{"compound": "Rh-on-Rh(211) thermal ALD (Rh(C5H4Et)(cod) → HCOOH)", "system": "doses: 10 Pa for 2 s then 100 Pa for 10 s, with 5 s purges, cod: 1,5-cyclooctadiene", "method": "a mean-field microkinetic model on r2SCAN+rVV10//rev-vdW-DF2 (worse than guessing on published processes)", "remark": "this model missed its lab check; every site acts as a step edge in the model; the precursor already loosens a ligand as it lands; the model has no sink for the precursor's carbon, so any that stays limits growth; the slab's lower magnetic state isn't used; no growth of Rh, with solid C favoured; that may be false, as this functional puts deposition too far uphill", "net areal density of Rh atoms added per cycle at 100 °C [atoms/nm²]": 0.00, "net areal density of Rh atoms added per cycle at 200 °C [atoms/nm²]": 0.00, "net areal density of Rh atoms added per cycle at 300 °C [atoms/nm²]": 0.14}